Calculations on Fe2 Ni1 Pt1 in #139 with GGA-PBE yield an average DOS within approximately ±0.2 eV of the Fermi level of 0.634 states/eV per atom, a Fermi-surface average of vF of 4.469 10⁵ m/s, a spin polarization around the Fermi energy of -50.43 % and a max. atomic spin moment ms of 2.970 Bohr magnetons.
Calculations on LaV2BiO6 in R32 with GGA-PBEsol yield a volume per atom of 11.6 Å³/atom.
With RPBE, we obtain for wurtzite BeTe in P63mc (+1.5% biaxial strain in the (0001) plane, other dimensions held) a calculated smallest direct gap of 2.562 eV. Experiment gives unstrained BeTe (zinc blende, F-43m) a smallest direct gap of 4.1 eV (300 K, optical reflection).
Calculations on Cd1 Pb1 Se1 Te1 in #156 with LDA yield a calculated Eg of 0.43 eV.
With PET-OMAD-S (machine-learned potential), we obtain for Ag2 Mg1 Se4 Sn1 in #12 an E_f of -0.45 eV per atom.
With GLLB-SC, we obtain for KH2PO3S in Cm (-0.5% biaxial strain in the (010) plane) a calculated Eg of 8.30 eV.
Calculations on InGa2P3 in Cmc21 with PET-OMAD-S (machine-learned potential) yield a volume per atom of 21.8 Å³/atom.
Calculations on Bi2 Fe1 O6 Sc1 in #146 (shear strain of +4.5% between the [11-20] and [0001] directions) with LDA+U (remark: not the ground state) yield a net magnetic moment μ of 0.50 μB per atom.